Within DFT-r2SCAN, a molecule of O$_{2}$ occupying an interstice of the amorphous Ga$_{2}$O$_{3}$ network (site next to a void, relaxing at q = 0 to triplet O$_{2}$ with no O–metal bonds, Fermi level at the CBM, referenced to gas-phase O$_{2}$) (remark: a learned potential made the glass; not checked against measurements, and a related check on crystals missed; without dispersion; one site in one model) is found to have a ΔE$_{f}$ (charge 0) of -0.08 eV, a ΔE$_{f}$ (charge -1) of -0.10 eV and a ΔE$_{f}$ (charge -2) of -0.75 eV. Within transition-state theory on rev-vdW-DF2//r²SCAN+rVV10, the reaction Hf(NEtMe)4 → C12H31HfN4* + H* (by C-H scission; Hf(NEtMe)4 = tetrakis(ethylmethylamido)hafnium) at a full inhibitor layer of bis(dimethylamino)dimethylsilane (bound by SiMe2(NMe2)2 → SiC4H12N* + C2H6N*; 1.3 per nm²) on clean W(110) surface (1.48 nm² surface unit cell, gas-phase pressure of 10 Pa) (remark: not checked against measurements; an unconfirmed saddle; with estimated vibrations) is found to have an Arrhenius activation energy of the surface reaction starting from the adsorbed state at 250 °C of 1.52 eV, a log10 k$_{fwd}$ (k$_{fwd}$ in s⁻¹, adsorbed reactant) at 250 °C of -5.3 and a log10 of the reaction probability at 250 °C of -19.8.